With HSE06, we obtain for a Ru$_\text{Al}$ center in luzonite Ga$_{0.75}$Al$_{0.25}$As (alloy with an ordered atomic arrangement) a r$_{min}$(Ru–As), charge state q = -2 of 2.42 Å and a Ru dopant offset from the lattice site at q = -2 of 0.00 Å.